Al5PtNi2 in I4/mmm (on the lattice of Fe5PtNi2) was studied in DFT-PBEsol, where its calculated energy band gap equals 0.00 eV.

Within SCAN+rVV10, TcAuF6 in R-3 is found to have a calculated energy band gap of 0.00 eV.

Within r²SCAN+rVV10, tetragonal In2Cu2NiAgZr2 in P-4m2 is found to have a calculated energy band gap of 0.00 eV.

triclinic Zn3Hg2Se2STe2 in P1 (ordered, space group Cm, 54% unlike pairs) was studied in DFT-HSE06, where its calculated energy band gap equals 0.93 eV.

NbSn2PtTe7Se in Pm (-0.75% uniaxial strain along [001]) was studied in DFT-r2SCAN, where its calculated energy band gap equals 0.00 eV.

Within DD-RSH-CAM, NaNbWO6 in P-421m (-0.5% biaxial strain in the (001) plane) is found to have a calculated energy band gap of 4.95 eV.

trigonal cesium hexafluoroplatinate(IV) in P-3m1 ([1-100], [11-20] shear strain component = +2.25%) was studied in DFT-PBEsol, where its calculated energy band gap equals 2.69 eV.

Within DFT (LDA), rhombohedral ZnBiPTe in R-3m ((0001) in-plane biaxial strain of +1%) is found to have a calculated energy band gap of 0.45 eV.

Within DFT-r2SCAN, monoclinic WTiZr2N4 in C2/m (-1.5% equibiaxial strain in (100), other strain components zero) is found to have a calculated energy band gap of 0.00 eV.

trigonal TiZrHfSe6 in P312 ((0001) in-plane biaxial strain of +1.5%) was studied in r²SCAN+D3(BJ), where its calculated energy band gap equals 0.36 eV.

Within DFT-HSE06, Ta3W3Ru2 in Immm is found to have a calculated energy band gap of 0.00 eV.

triclinic Ge6H16O4P2 in P-1 was studied in HSE06+D3(BJ), where its calculated energy band gap equals 4.14 eV.